compound & space group & method & result \\
\hline
Y3Cu2In & P4/mmm & DFT (r2SCAN) & Y 4d orbital occupancy per atom 2.2; band center ε_4d − E_F of occupied Y states -1.99 eV; Cu 3d orbital occupancy per atom 9.7; band center ε_3d − E_F of occupied Cu states -3.18 eV; In 5s orbital occupancy per atom 1.1; band center ε_5s − E_F of occupied In states -5.81 eV \\
RuRhBa2O6 & C2/m & DFT (r2SCAN) & O 2p orbital occupancy per atom 5.0; band center ε_2p − E_VBM of occupied O states -3.73 eV \\
C3H3AgN2 & Pbca & r2SCAN+rVV10 & H 1s orbital occupancy per atom 0.7; band center ε_1s − E_VBM of occupied H states -6.89 eV \\
Sn2Al2Y3 & Immm & DFT (r2SCAN) & Y 4d orbital occupancy per atom 2.1; band center ε_4d − E_F of occupied Y states -1.70 eV; Al 3p orbital occupancy per atom 2.3; band center ε_3p − E_F of occupied Al states -2.85 eV; Sn 5s orbital occupancy per atom 1.2; band center ε_5s − E_F of occupied Sn states -7.92 eV \\
C18H16AuCl2N2P & P-1 & r2SCAN+rVV10 & N 2p orbital occupancy per atom 3.7; band center ε_2p − E_VBM of occupied N states -4.89 eV; H 1s orbital occupancy per atom 0.7; band center ε_1s − E_VBM of occupied H states -6.41 eV; Au 5d orbital occupancy per atom 9.6; band center ε_5d − E_VBM of occupied Au states -2.83 eV \\
Pb3MnLa5 & Pbcm & DFT (r2SCAN) & Pb 6s orbital occupancy per atom 1.5; band center ε_6s − E_F of occupied Pb states -8.34 eV; Pb 6p orbital occupancy per atom 2.9; band center ε_6p − E_F of occupied Pb states -1.55 eV \\
ZrInFeS3 & Cmcm & DFT (r2SCAN) & Fe 3d orbital occupancy per atom 6.5; band center ε_3d − E_F of occupied Fe states -3.13 eV; In 5s orbital occupancy per atom 1.8; band center ε_5s − E_F of occupied In states -3.87 eV; In 5p orbital occupancy per atom 0.9; Zr 4d orbital occupancy per atom 2.9 \\
Al9Pt3Sr & R32 & DFT (r2SCAN) & Pt 5d orbital occupancy per atom 9.0; band center ε_5d − E_F of occupied Pt states -4.60 eV; Al 3p orbital occupancy per atom 2.2; band center ε_3p − E_F of occupied Al states -3.57 eV \\
CaGaNpCl6 & P-31c & r2SCAN+U & Ga 4s orbital occupancy per atom 2.0; band center ε_4s − E_VBM of occupied Ga states -3.25 eV; Ga 4p orbital occupancy per atom 0.7; Np 6d orbital occupancy per atom 1.6; Np 5f orbital occupancy per atom 4.2; band center ε_5f − E_VBM of occupied Np states -0.23 eV \\
C12H8N4S4Zn & C2/c & r2SCAN+rVV10 & Zn 3d orbital occupancy per atom 9.9; band center ε_3d − E_VBM of occupied Zn states -5.29 eV; C 2p orbital occupancy per atom 2.6; band center ε_2p − E_VBM of occupied C states -5.12 eV; N 2p orbital occupancy per atom 3.8; band center ε_2p − E_VBM of occupied N states -4.32 eV \\
ZrPdSi & Pnma & DFT (r2SCAN) & Zr 4d orbital occupancy per atom 3.1; band center ε_4d − E_F of occupied Zr states -2.36 eV; Pd 4d orbital occupancy per atom 9.2; band center ε_4d − E_F of occupied Pd states -4.04 eV; Si 3p orbital occupancy per atom 3.1; band center ε_3p − E_F of occupied Si states -3.31 eV \\
HBr phase III & - & r2SCAN+rVV10 & H 1s orbital occupancy per atom 0.6; band center ε_1s − E_VBM of occupied H states -4.70 eV; Br 4p orbital occupancy per atom 5.2; band center ε_4p − E_VBM of occupied Br states -1.68 eV \\
C6H10GdN3O11P2 & C2/c & r2SCAN+rVV10 & Gd 5d orbital occupancy per atom 1.2; band center ε_5d − E_VBM of occupied Gd states -3.99 eV; Gd 4f orbital occupancy per atom 7.1; band center ε_4f − E_VBM of occupied Gd states -2.30 eV; C 2p orbital occupancy per atom 2.6; band center ε_2p − E_VBM of occupied C states -5.26 eV \\
ZnRhRuSi & F-43m & DFT (r2SCAN) & Si 3p orbital occupancy per atom 2.8; band center ε_3p − E_F of occupied Si states -4.72 eV \\
FeLi4SbPo2O12 & P1 & DFT (r2SCAN) & Fe 3d orbital occupancy per atom 5.7; band center ε_3d − E_VBM of occupied Fe states -4.11 eV; Sb 5s orbital occupancy per atom 0.7; band center ε_5s − E_VBM of occupied Sb states -8.55 eV; Sb 5p orbital occupancy per atom 1.1; band center ε_5p − E_VBM of occupied Sb states -5.31 eV \\
YbNa4Si2Te6 & C2 & r2SCAN+rVV10 & Te 5p orbital occupancy per atom 4.7; band center ε_5p − E_VBM of occupied Te states -3.34 eV \\